single adatom of Mo on Ru(0001) with one quarter of its top-layer sites taken by Ta by r2SCAN+rVV10 (remark: the added element's arrangement is assumed) → nearest-neighbour distance to Ru at the preferred adsorption site 2.34 Å, height above the topmost atom of the clean surface at the most stable adsorption site 1.64 Å, net Bader charge at the lowest-energy adsorption site 0.45 e, abs(ms) of the adatom from Hirshfeld partitioning, lowest-energy adsorption site 0.00 μ_B